{"compound": "MgSiO3 post-perovskite", "space_group": "Cmcm", "system": "-1% biaxial strain in the (001) plane", "method": "GGA-PBEsol", "median photon energy of the optical transitions [eV]": 13.09, "strain energy per atom [meV/atom]": 2.912, "average in-plane stress (tensile positive) [GPa]": -5.330}
{"compound": "Rh₅Pt", "space_group": "Cmmm", "method": "GGA-PBEsol", "softest optical mode frequency at q = 0 (negative if unstable) [cm⁻¹]": 138.0}
{"compound": "Ti2FeCu9", "space_group": "P4/mmm", "system": "on the lattice of Ti2FeNi9", "method": "PET-OMat-S (machine-learned potential)", "GH [GPa]": 46.24, "modulus of elasticity (Hill average) [GPa]": 129.5, "stiffness matrix element C11 [GPa]": 242.2, "stiffness matrix element C12 [GPa]": 204.0, "stiffness matrix element C13 [GPa]": 204.0, "stiffness matrix element C33 [GPa]": 232.8}
{"compound": "Ba₂LaTaO₆", "space_group": "C2/m", "system": "+1% uniaxial strain along [100], other dimensions held", "method": "r²SCAN", "calculated lowest direct band-gap energy E_dir [eV]": 4.184}
{"compound": "FeNiTi₂O₆", "space_group": "R3", "method": "HSE", "highest spin moment of any atom [μ_B]": 3.678}
{"compound": "Ti2Mn2Ir2GaSi", "space_group": "C222", "system": "spins parallel", "method": "SOGGA11", "volume [Å3/atom]": 13.7}
{"compound": "Cd₄MgS₅", "space_group": "I4̄m2", "method": "r²SCAN", "bulk modulus [GPa]": 61}
{"compound": "TiMnSe4", "space_group": "C2/m", "method": "r²SCAN+rVV10", "volume [Å3/atom]": 21.6}
{"compound": "SrBaHf₂O₆", "space_group": "P4/mmm", "method": "GGA-PBEsol", "remark": "doubtful", "hole eff. mass (directional harmonic avg.) [m_e]": 1.214}
{"compound": "C₁₀H₈N₂S₂", "space_group": "P2₁/c", "system": "at 2 GPa", "method": "rVV10", "hole eff. mass (directional harmonic avg.) [m_e]": 1.081}
{"compound": "Ga5N4P", "space_group": "I-4m2", "system": "+1% biaxial strain in the (001) plane, other dimensions held", "method": "SG4", "electronic density of states near the Fermi level (within about 0.2 eV) [states/eV per atom]": 0.051, "strain energy per atom [meV/atom]": 2.600, "average in-plane stress (tensile positive) [GPa]": 3.360}
{"compound": "Pt2FeCo", "space_group": "Imm2", "method": "r²SCAN", "total magnetic moment per atom [μB/atom]": 1.49}
{"compound": "α-cobalt", "space_group": "P6₃/mmc", "method": "SevenNet-l3i5 (machine-learned potential)", "remark": "without LO-TO splitting", "top zone-centre optical mode [cm⁻¹]": 235}
{"compound": "TiMnIrRu", "space_group": "P4₂/mmc", "method": "GGA-PBEsol", "electronic density of states near the Fermi level (within about 0.4 eV) [states/eV per atom]": 0.621, "spin polarization near the Fermi level [%]": 34.67, "highest spin moment of any atom [μ_B]": 3.268, "configurational energy (F4̄3m ordering taken as zero) [meV/atom]": -32.48}
{"compound": "C₈H₅ClN₄", "space_group": "P1̄", "system": "+1% biaxial strain in the (001) plane, other dimensions held", "method": "r²SCAN", "remark": "doubtful: a control may not isolate what it is meant to, or may not be quite as described", "hole eff. mass (directional harmonic avg.) [m_e]": 2.193}
{"compound": "PdInF6", "space_group": "C2/m", "method": "GGA-PBEsol", "calculated band gap [eV]": 0.00}
{"compound": "Ag₅GaAs", "space_group": "P4/mmm", "method": "GGA-PBEsol", "electronic density of states near the Fermi level (within about 0.2 eV) [states/eV per atom]": 0.312}
{"compound": "Y₃CoAl₃Si₂", "space_group": "P6̄2m", "system": "+4.5% shear strain between [0001] and [1-100]", "method": "HSE", "electronic density of states near the Fermi level (within about 0.2 eV) [states/eV per atom]": 0.190, "strain energy per atom [meV/atom]": 12.85, "shear stress τ [GPa]": 4.899}
{"compound": "Ni₇Ag", "space_group": "Fm3̄m", "system": "on the lattice of Cu7Ag", "method": "GGA-PBEsol", "electronic density of states near the Fermi level (within about 0.2 eV) [states/eV per atom]": 1.645, "spin polarization near the Fermi level [%]": -78.67, "highest spin moment of any atom [μ_B]": 0.654}
{"compound": "ZnMgSe₂", "space_group": "Cm", "system": "Pm order", "method": "HSE", "volume [Å3/atom]": 24.7}
{"compound": "TaPdTe₄", "space_group": "Cm", "system": "+1% biaxial strain in the (100) plane, other dimensions held", "method": "r²SCAN+rVV10", "calculated band gap [eV]": 0.00}
{"compound": "Ca₂FeRh₃", "space_group": "R3̄m", "method": "N12", "remark": "not the ground state", "calculated band gap [eV]": 0.00}
{"compound": "In₂Ga₂SSe₅", "space_group": "Cm", "method": "r²SCAN+D3(BJ)", "volume [Å3/atom]": 23.9}
{"compound": "Au2ZnGeSe4", "space_group": "Pmn21", "method": "HSE", "calculated band gap [eV]": 1.32}
{"compound": "TaCoIr", "space_group": "P6₃/mmc", "method": "DFT-LDA", "electronic density of states near the Fermi level (within about 0.2 eV) [states/eV per atom]": 0.731}
{"compound": "ε-Cu3Sn", "space_group": "Pmmn", "system": "+2.4% shear strain between [100] and [010]", "method": "r²SCAN", "electronic density of states near the Fermi level (within about 0.2 eV) [states/eV per atom]": 0.258, "strain energy per atom [meV/atom]": 1.675, "shear stress τ [GPa]": 1.536}
{"compound": "Ba₃W₂O₉", "space_group": "R3̄m", "method": "WC", "calculated band gap [eV]": 2.74}
{"compound": "CoPtAl₂", "space_group": "P2₁", "method": "BEEF-vdW", "electronic density of states near the Fermi level (within about 0.4 eV) [states/eV per atom]": 0.556, "spin polarization near the Fermi level [%]": -30.58, "highest spin moment of any atom [μ_B]": 0.755}
{"compound": "Ta₁₁Cr", "space_group": "Cmmm", "method": "PET-OMat-S (machine-learned potential)", "remark": "without LO-TO splitting", "top zone-centre optical mode [cm⁻¹]": 183}
{"compound": "SrNi₂Ge₂", "space_group": "I4/mmm", "method": "GGA-PBEsol", "volume [Å3/atom]": 17.3}
{"compound": "Tl2LiMnH6", "space_group": "P-3m1", "method": "PET-OMat-S (machine-learned potential)", "remark": "doubtful: it relaxed to a cell whose proportions differ from the given one's by over 8%", "stiffness matrix element C44 [GPa]": 4.12, "ν (Hill average)": 0.300, "polycrystalline longitudinal sound velocity [km s⁻¹]": 2.132, "transverse acoustic velocity vT in polycrystalline form [km s⁻¹]": 1.139, "θD from elastic constants [K]": 158.5}
{"compound": "magnesium germanium arsenide", "space_group": "I4̄2d", "system": "at 2 GPa", "method": "HSE", "me* [m_e]": 0.11}